Calculated properties

formula, system, functional, remark, "Ga 1s binding energy shift without final-state effects, relative to the Ga average in the defect-free film [eV]", "Ga 1s binding energy shift without final-state effects, relative to the same atom in the absence of the defect [eV]"
non-crystalline In-Ga oxide of metal composition In:Ga = 2:1, "Ga atom (bonded to 5 O; 3.04 Å from the defect) at an O vacancy holding two H (charge +2; as one H on metal and a hydroxyl; the missing O was bonded to 4 In; nearest metals In at 2.1 Å, In at 2.2 Å, In at 2.3 Å, In at 2.6 Å and In at 3.6 Å)", r²SCAN, "not checked against measurements; a learned potential made the glass; without the cell's charged background, about 0.2 eV higher per unit of positive charge; with the core hole its sign may differ", -0.19, 0.15
Ga₂O₃ with an amorphous structure, "Ga atom (neighbours O at 1.88, 1.91, 1.97 and 2.35 Å; H at 1.54 Å; nearest metal Ga at 3.08 Å; 1.54 Å from the defect) at an O vacancy holding one H (charge -1; as H on metal; the missing O was bonded to 3 Ga; nearest metals Ga at 1.7 Å, Ga at 1.9 Å, Ga at 2.3 Å, Ga at 3.4 Å and Ga at 3.6 Å)", r²SCAN, "not checked against measurements; a learned potential made the glass; metals trap two of the electrons, and in HSE06 such forms are almost never as stable as charge +1; without the cell's charged background, about 0.2 eV higher per unit of positive charge; with the core hole its sign may differ", 0.12, -0.41